At the r²SCAN level, an O vacancy near the o-Hf$_{0.5}$Zr$_{0.5}$O$_2$(100)/a-Al$_2$O$_3$ interface (5.1 Å from interface 2 in a-Al$_2$O$_3$, coordinated by 3 Al) (remark: one site in one model; a lower structure may be missing; the same calculation in HSE06 missed its lab check) shows a transition level above valence band of orthorhombic Hf0.5Zr0.5O2 (+2/0) of 2.45 eV.
At the TASK level, the H-decorated V_O near the interface between the (100) face of orthorhombic Hf$_{0.5}$Zr$_{0.5}$O$_2$ and amorphous SiO$_2$ (located 5.9 Å inside the orthorhombic Hf$_{0.5}$Zr$_{0.5}$O$_2$ layer from interface 1) (remark: one site in one model; a metastable level in HSE06; the passivant doesn't stay bonded at the defect; its depth differs with its charge; the same calculation in HSE06 missed its lab check) shows a transition level above valence band of orthorhombic Hf0.5Zr0.5O2 (+2/+1) of 0.42 eV.